Calculated properties

r2SCAN meta-GGA predicts that the (011̄2) surface of intermetallic Ca₂RhZn₃ [No. 166] (2 Zn termination above Ca) has an electron work function of 3.5 eV. r²SCAN+rVV10 predicts that the (111) surface of ordered Y₂AsTe₀.₅Se₀.₅ [No. 10] (Y₄As₂TeSe termination above Y₄As₂TeSe) has an electron work function of 3.0 eV. r2SCAN meta-GGA predicts that the (112̄0) surface of niobium palladium arsenide (Nb₉PdAs₇) [No. 174] (Nb termination above 2 As (out of 3 As), Nb, 2 Nb and As) has an electron work function of 4.3 eV. r2SCAN meta-GGA predicts that the (101̄) surface of hafnium carbide (Hf₆C₅) [No. 12] (Hf₆C₅ termination above Hf₆C₅) has an electron work function of 3.5 eV. r2SCAN meta-GGA gives the (100) surface of MgCuSn [F-43m] (ending in half a plane of Cu over MgSn) an electron work function of 4.1 eV. r2SCAN meta-GGA gives the (110) surface of barium gallium oxide (Ba₃GaO₅) [No. 140] (Ba termination above Ba₂O₂) an electron work function of 1.9 eV. r²SCAN+rVV10 predicts that the (110) surface of silver copper tin selenide (Ag₂CuSnSe₄) [No. 82] (AgCuSe₂ termination above Se) has an electron work function of 5.7 eV. r2SCAN meta-GGA predicts that the (001) surface of neodymium ruthenium phosphide (NdRu₂P₂) [No. 139] (Nd termination above P) has an electron work function of 2.8 eV. r2SCAN meta-GGA gives the (31-1) surface of Er2Mo2C3 [C2/m] (ending in Mo over Er2C3) an electron work function of 3.6 eV. r2SCAN meta-GGA predicts that the (001) surface of SrPt2Sb2 [P4/nmm] (ending in Sr over Sb) has an electron work function of 2.1 eV. r2SCAN meta-GGA gives the (110) surface of scandium oxide (Sc₄O₅) [No. 87] (O termination above Sc and O) an electron work function of 3.0 eV. r2SCAN meta-GGA gives the (001) surface of ordered Hf₀.₅Ti₀.₅CuSi₂ [No. 99] (Si termination above Hf) an electron work function of 4.2 eV. r2SCAN meta-GGA predicts that the (100) surface of titanium aluminum carbide (Ti₃AlC₄) [No. 221] (Ti₂C₂ termination above TiAlC₂) has an electron work function of 4.9 eV. r2SCAN meta-GGA gives the (001) surface of YMg5Rh [Cmcm] (ending in half a plane of Mg over Mg and Mg) an electron work function of 3.6 eV. r2SCAN meta-GGA predicts that the (110) surface of intermetallic SrPb [No. 63] (Sr termination above Pb) has an electron work function of 2.0 eV. r2SCAN meta-GGA gives the (100) surface of antiperovskite Dy₃InN (DyIn termination above Dy₂N) an electron work function of 3.2 eV. r2SCAN meta-GGA predicts that the (001) surface of scandium niobium iridium antimonide (ScNbIr₂Sb₂) [No. 31] (a half-occupied layer of Ir termination above ScSb) has an electron work function of 3.8 eV. r2SCAN meta-GGA predicts that the (01-12) surface of Ca3Cu2Al7 [R-3m] (ending in 2 Al over Cu) has an electron work function of 3.6 eV. r2SCAN meta-GGA predicts that the (111) surface of CsCl-type YRh (Y termination above Rh) has an electron work function of 2.6 eV. r2SCAN meta-GGA gives the (101̄0) surface of strontium nickel copper silicide (Sr₂Ni₃CuSi₂) [No. 156] (SrNi₂ termination above 2 Si) an electron work function of 3.1 eV. r2SCAN meta-GGA gives the (001) surface of intermetallic Mn₃Pd₅ [No. 65] (MnPd₃ termination above Mn₂Pd₂) an electron work function of 4.5 eV. r2SCAN meta-GGA predicts that the (001) surface of PdCrTeO₆ [No. 102] (a half-occupied layer of TeO₂ termination above PdO₂) has an electron work function of 6.1 eV. r2SCAN meta-GGA predicts that the (001) surface of neodymium cobalt silicide (NdCoSi₃) [No. 107] (Co termination above 2 Si) has an electron work function of 4.4 eV. r2SCAN meta-GGA gives the (010) surface of lanthanum nickel silicide (LaNiSi₂) [No. 63] (a half-occupied layer of La termination above Ni) an electron work function of 1.7 eV.